Calculated properties

formula  space group  case  functional  remark  E_vac − E_CBM [eV]  measured
ordered GaSe0.5S0.5  R3m, No. 160  ultrathin sheet, 1 layer  rev-vdW-DF2  doubtful  3.98  -
Lu2O3(10-11)  R-3c, No. 167  9.2 Å film  r2SCAN+D3(BJ)  -  2.00  Lu2O3 (Ia-3): electron affinity = 2 eV
ordered MoSe1.5Te0.5  C2/m, No. 12  ultrathin sheet, 2 layers  rVV10  -  3.89  -
K2TiBr4I2  C2/m  (001) surface, 18.7 Å film  rev-vdW-DF2  -  4.86  -
BaAgF5(100)  P-1, No. 2  8.3 Å film  vdW-DF2  -  6.10  -
MgCrF6(11-20)  P312, No. 149  9.6 Å film  HSE06  doubtful: this k-mesh is coarse for a metal  9.10  -
InGaSe3  P21/m, No. 11  ultrathin sheet, 1 layer  rVV10  doubtful  4.83  -
InGa3AlP5  Cm  (010) surface, 7.8 Å film  HSE06  -  3.90  -
HfMo2O8  P-3m1  sheet, 2 layers  LAK  -  5.32  -
YPdAs  P63mc  (11-20) surface, 8.6 Å film  HSE06  doubtful: this k-mesh is coarse for a metal  3.42  -
MnRhCl6  C2  sheet, 2 layers  MS-PBEl  -  6.04  -
ordered Ga0.25Al0.75As0.75Sb0.25(11-20)  P3m1, No. 156  4.1 Å film  r2SCAN  -  3.67  -